Simulation summary

* Pt₂ZrAl (No. 194), (10-10) facet: PBEsol E_surf 2.1 J/m²
* SrMgZn₃Se₅ (No. 198): r2SCAN+rVV10 atomic volume 24 Å^3/atom